Task: estimate the PBEsol result for MgSn2HgSe4 (space group P2/m).
Answer: bulk elastic modulus 61 GPa